Computed values

Crystal; Space group; Theory; net spin moment [μB per atom]
Na2ZnU2(C2O4)6·4H2O; P-1; r2SCAN+U; 0.0
Sc12HfAl3; P4/mmm; DFT (r2SCAN); 0.2
Ce2Cu5Zn2; R-3m; DFT (r2SCAN); 0.1
HfFeB4; Pbam, orthorhombic; DFT (r2SCAN); 0.0
Gd3FeGaS7; P63, hexagonal; DFT (r2SCAN); 0.6
TiICl2; Amm2, orthorhombic; r2SCAN+U+rVV10; 0.0
Y2Ru3Si; R-3m; DFT (r2SCAN); 0.0
Co6Ni5Pt; Immm, orthorhombic; DFT (r2SCAN); 1.3
Ni2Pt; P-1, triclinic; DFT (r2SCAN); 0.7
Mg14TiVO16; P4/mmm, tetragonal; r2SCAN+U; 0.0
TaV14W; Cmmm; DFT (r2SCAN); 0.0
EuPd2Sb2; P4/nmm, tetragonal; DFT (r2SCAN); 0.0
BaVF5; P212121, orthorhombic; r2SCAN+U; 0.0
TlV2WO8; C2/m, monoclinic; r2SCAN+U; 0.1
Zr3Au4Zn2; C2/m, monoclinic; DFT (r2SCAN); 0.0
RhIr2O6; P321; DFT (r2SCAN); 0.2
Ca6NbO8; Fm-3m, cubic; DFT (r2SCAN); 0.0
Na2MnNp2S6; C2/m, monoclinic; DFT (r2SCAN); 0.0
V6WRe; P4/mmm, tetragonal; DFT (r2SCAN); 0.0
Yb6NpO12; R-3; r2SCAN+U; 0.4
Ni5Cu; P4/mmm, tetragonal; DFT (r2SCAN); 0.6
GdMoO4Cl; C2/m, monoclinic; DFT (r2SCAN); 0.0
Sr3LaCu4O8; Pmc21, orthorhombic; DFT (r2SCAN); 0.0
Hf3Ti3NiSb2; P-62m, hexagonal; DFT (r2SCAN); 0.0